First-principles data

Rb3NaMg4F12 (Im-3m) by PBE -> lattice constant a 8.176 Å
MoSeTe (Pmn21), sheet, 1 layer by r2SCAN (remark: doubtful: it includes the strain energy of another functional's geometry) -> formation energy -0.46 eV/atom
Al, (10-10) film, about 7 Å thick, with Ag for the outermost Al by PBE -> mean distance to the nearest neighbour 2.807 Å, height between the outermost atoms 5.299 Å, distance from a replaced site to the nearest atom of the rest of the film 2.805 Å
LaRh3B2 (P6/mmm), Vac_{Rh}[0] defect, 36-site supercell, all Δμ = 0 relative to the elemental phases by r2SCAN -> formation energy 2.85 eV
TaMo2 (Fmmm), (110) surface, 3.9 Å film by AM05 -> density of states within about 0.2 eV of the Fermi level 1.282 states/eV per atom
Ba5P4 (Pnma), (100) surface, 8.3 Å film by r2SCAN -> ionization potential 2.10 eV
HfMoCo4 (F-43m), Co_{Mo}[0] defect, supercell of 24 atoms by PBEsol -> mean outward shift of the defect site's first shell of neighbours -0.014 Å, largest shift of a host atom 0.118 Å
TiVGeSi3 (C2), (100) slab, 8.2 Å thick film by PBE -> work function 4.12 eV
TaWSe4 (Cm) by PBE -> density of states within about 0.2 eV of the Fermi level 0.490 states/eV per atom
HfWC (P3m1), (11-20) slab, 7.7 Å thick film by r2SCAN -> density of states within about 0.2 eV of the Fermi level 0.627 states/eV per atom
Mg2Hg2TeSe3 (R3m), I substituting for Se (site 2 of 3), 1 in 12 by r2SCAN -> calculated widest gap near the Fermi level 0.518 eV, calculated gap between filled and empty levels 0.000 eV
CdZn2S2Se (P3m1), (11-20) surface, 7.9 Å film by PBE+D3(BJ) (remark: doubtful: it includes the strain energy of another functional's geometry) -> surface energy 0.47 J/m2
Hf2S3Se (P3m1), Cl_{S} defect (site 3 of 3), 1 in every 12 substituted by vdW-DF-cx (remark: doubtful: it includes the strain energy of another functional's geometry) -> substitution energy -0.02 eV
SnGeSiN4 (P2_1/m) by PET-OMat-S (machine-learned potential) -> volume 13.3 Å³/atom
GaAl2P3 (P3m1), (11-20) slab, 3.9 Å thick film by HSE06@PBE -> calculated band gap 2.89 eV
zinc-blende BP (F-43m), (110) surface, 8.0 Å film by revPBE -> surface energy 1.86 J/m2